* beta-silicon nitride, C incorporated on the Si sublattice, charge 0, atom: N with 3 Si at 1.72 to 1.73 Å, 3.2 Å from the defect: r2SCAN ΔSCF (remark: such values missed their lab check) ΔE_B(N 1s) relative to the same site in the perfect lattice -0.13 eV, ΔE_B(N 1s) relative to the perfect-crystal N site average -0.03 eV, initial-state component of the nitrogen 1s XPS chemical shift, referenced to the same crystallographic site in the defect-free host -0.17 eV, final-state relaxation contribution to the N 1s BE shift from the perfect-lattice value at the same site 0.04 eV
* free pair of neutral arsenic and tellurium atoms, lowest-energy spin-unrestricted solution found: scalar-relativistic r2SCAN ⟨S²⟩ at 0.3 Å 0.79, ⟨S²⟩ at 0.35 Å 0.75, ⟨S²⟩ at 0.45 Å 8.75, ⟨S²⟩ at 0.5 Å 3.75, ⟨S²⟩ at 0.6 Å 3.76, ⟨S²⟩ at 0.7 Å 3.76
* nitrogen impurity at the CSL Σ9 (221)[1-10] symmetric tilt boundary in fcc iridium, areal solute density 1/0.89 nm⁻²: GGA-PBEsol (remark: the same calculation in r2SCAN missed its lab check) segregation energy at the most stable site, relative to an interstitial site in bulk Ir (negative = favorable segregation) -1.39 eV
* aqueous cleavage of the Ti-N bond of Ti(OOH)(OH)2-NHTi(OH)3 (a cluster model of titanium nitride in peroxide) by acid hydrolysis with H3O⁺, hydrolytic pathway, 1 M etchant, 3 added explicit waters: ωB97M-V/C-PCM//B3LYP-D4 (remark: this method missed its lab check; the change with temperature is unreliable; the metal has fewer neighbors than in many solids, so may react far more easily than its film; the metal may hold too few waters; ωB97M-V's barriers on metals are below measured ones; forms with a further bridge, which can be much lower, were left out) log10 k (Eyring, per bond, k in s⁻¹, 80 °C, 1 M etchant) 6.4, log10 k (Eyring, per bond, k in s⁻¹, 160 °C, 1 M etchant) 6.7